{"compound": "an extra Ni atom in amorphous La2Hf2O7", "system": "charge +1, mean over cells", "method": "r2SCAN+rVV10 on r2SCAN geometries", "remark": "not checked against measurements; a learned potential made the glass", "barrier to migrate 10 Å from its lowest site [eV]": 1.34}
{"compound": "zincblende gallium(III) arsenide", "space_group": "F-43m", "system": "vanadium at the Ga position, charge -1, spin 3/2, about C3v symmetry, nucleus: Ga with 4 As at 2.42 to 2.46 Å, 3.93 Å from the atom with the most spin, mean of 3 alike", "method": "PBEsol on HSE06 geometries", "remark": "rough, as it's sensitive to the k-mesh; the isotropic part lacks core polarization", "isotropic ⁶⁹Ga hyperfine coupling a [MHz]": 18.8, "axial ⁶⁹Ga hyperfine coupling b (A∥ = a + 2b) [MHz]": 0.44}
{"compound": "theta-aluminium oxide", "system": "Ga_Al–H_i, charge 0, spin 1/2, on the Al site with 4 O at a mean 1.77 Å, about C1 symmetry, nucleus: O with 1 Ga at 1.83 Å and 2 Al at 1.83 to 1.86 Å, 2.24 Å from the atom with the most spin", "method": "PBEsol on HSE06 geometries", "remark": "this charge is never the stable one", "isotropic ¹⁷O hyperfine coupling a [MHz]": -52.0, "axial ¹⁷O hyperfine coupling b (A∥ = a + 2b) [MHz]": -9.18, "quadrupole coupling eQVzz/h of ¹⁷O [MHz]": 3.60, "net spin on the atom (in its Voronoi cell) [electrons]": 0.055}
{"compound": "single Nb adatom on θ-TaN(0001) carrying a complete NH layer on the next N sites", "method": "rev-vdW-DF2", "remark": "an idealized termination", "distance to the nearest H atom (at the easiest hop's saddle) [Å]": 1.84, "height above the clean surface's outermost atom (at the easiest hop's saddle) [Å]": 0.25, "Bader charge (at the easiest hop's saddle) [e]": 1.84, "magnitude of its Hirshfeld spin moment (at the easiest hop's saddle) [μB]": 0.00}
{"compound": "rocksalt magnesia", "system": "Ag_Mg center, charge 0, spin 1/2, about D4h symmetry, nucleus: Mg with 6 O at 2.08 to 2.10 Å, 4.22 Å from the atom with the most spin, mean of 2 alike", "method": "r2SCAN on HSE06 geometries", "remark": "the isotropic part lacks core polarization", "isotropic ²⁵Mg hyperfine coupling a [MHz]": -2.61, "axial ²⁵Mg hyperfine coupling b (A∥ = a + 2b) [MHz]": -0.52}
{"compound": "rutile stannic oxide", "space_group": "P4_2/mnm", "system": "C_O center, charge +3, spin 1/2, about C1 symmetry, nucleus: Sn with 4 O at 1.96 to 2.12 Å and 1 C at 2.18 Å, 2.18 Å from the atom with the most spin", "method": "HSE06", "remark": "this charge is never the stable one; a lower, rearranged state exists; the isotropic part lacks core polarization", "principal ¹¹⁹Sn hyperfine value (smallest in size) [MHz]": -2558, "principal ¹¹⁹Sn hyperfine value (middle in size) [MHz]": -2563, "principal ¹¹⁹Sn hyperfine value (largest in size) [MHz]": -2809}
{"compound": "the reaction Al(CH3)2Cl* → Al(CH3)Cl* + CH3* on Al/Ir-terminated IrAl(110) precovered with 15.6 Ir per nm²", "system": "1.02 nm² cell", "method": "r2SCAN+rVV10//rev-vdW-DF2", "remark": "the same calculation in rev-vdW-DF2 missed its lab check on clean surfaces' barriers; further bonds break past the saddle", "energy of the transition state relative to the gas-phase reactant [eV]": -2.46}
{"compound": "OH-terminated a-SiO2, reconstructed, then dosed with HCl at 0.7 nm⁻²", "system": "recoil ejection of H from the surface, kick along the outward normal to the H atom and not to its ligands, which has 1 H-Cl bond to the surface or its ligands and lies 0.71 Å below the highest atom, 1.45 nm² cell at 0 K", "method": "r²SCAN", "remark": "a learned potential made the glass", "length of its H-Cl bond to the surface or its ligands (before the kick) [Å]": 1.32, "Bader charge of the kicked H (before the kick) [e]": 0.45, "mean Bader charge of the Cl bonded to it (before the kick) [e]": -0.47}
{"compound": "gas-phase dissociative ionization e⁻ + HfMe(NMe2)2 → HfMe(NMe2) + NMe2⁺ (rearranged) + 2 e⁻", "method": "B2GP-PLYP-D3(BJ)//ωB97X-D3(BJ)", "remark": "not checked against measurements; the spin-orbit correction may lower a closed shell slightly too much", "thermochemical threshold energy at 0 K [eV]": 9.64}
{"compound": "magnesium aluminum oxide spinel", "system": "Sb_Mg center", "method": "r²SCAN", "local moment on the Sb atom (charge 0, in its PAW sphere) [μB]": 0.34}
{"compound": "wurtzite GaN co-doped with Mg (37.5% of cation sites) and Mo (12.5% of cation sites)", "system": "zero pressure, one Ga24Mg18Mo6N48 SQS", "method": "r2SCAN+rVV10", "volume per cation site [Å³]": 24.38, "c/a ratio": 1.577, "mean internal parameter u": 0.3896}
{"compound": "free-standing TiO2(110) thin film (rutile, P42/mnm, 6 cation layers)", "system": "2×1 in-plane supercell, bare slab, 1 Be replacing Ti plus 1 O vacancy in a 38 Å² cell, dopants in the topmost cation layer", "method": "r2SCAN+rVV10", "remark": "not checked against measurements", "solution energy (taking up wurtzite BeO and giving off rutile TiO2) [eV per Be]": 1.351, "change on doping in the vacuum-level step (face near the dopants minus far face) [eV]": 0.10}